Calculated properties

amorphous oxide with a metal composition of In:Ga:Zn = 3:2:1, O atom (bonded to 2 In and 2 Ga; 3.87 Å from the defect) at interstitial H (charge +1; as a hydroxyl; nearest metals Ga at 2.4 Å, In at 2.5 Å, In at 2.8 Å, In at 2.9 Å and In at 3.0 Å); r²SCAN (remark: such values missed their lab check; a learned potential made the glass; the sign means little, as η is near 1); oxygen-17 quadrupolar coupling C_Q: 3.35 MHz; η (EFG): 0.94
amorphous In-Ga oxide (In:Ga = 1:2), O atom (bonded to 3 Ga; 2.84 Å from the defect) at an O vacancy holding one H (charge +1; as H on metal; the missing O was bonded to 3 Ga; nearest metals Ga at 1.9 Å, Ga at 1.9 Å, Ga at 2.6 Å, In at 3.2 Å and Ga at 3.3 Å); LAK on r2SCAN geometries (remark: such values missed their lab check; a learned potential made the glass); oxygen-17 quadrupolar coupling C_Q: 5.64 MHz
amorphous In-Ga oxide (In:Ga = 2:1), O atom (bonded to 4 In; 2.44 Å from the defect) at an O vacancy (charge +2; the missing O was bonded to 3 In and 1 Ga; nearest metals Ga at 1.8 Å, In at 2.1 Å, In at 2.1 Å, In at 2.6 Å and Ga at 3.8 Å); HSE06 on r2SCAN geometries (remark: such values missed their lab check; a learned potential made the glass; includes a lasting rearrangement of the glass); oxygen-17 quadrupolar coupling C_Q: -1.81 MHz
amorphous In-Ga-Zn oxide (In:Ga:Zn = 1:4:1), O atom (bonded to 2 In and 2 Ga; to 1 In and 2 Ga without the defect; 2.62 Å from the defect) at an O vacancy with one H 2.6 Å away (charge -1; as H on metal; the missing O was bonded to 1 In and 2 Ga; the metals nearest to the vacant site are Ga at 1.4 Å, In at 1.9 Å, Ga at 2.1 Å, Zn at 3.1 Å and Ga at 3.4 Å); r²SCAN (remark: such values missed their lab check; a learned potential made the glass; metals trap two of the electrons, and in HSE06 such forms are almost never as stable as charge +1); oxygen-17 quadrupolar coupling C_Q: 3.95 MHz; η (EFG): 0.84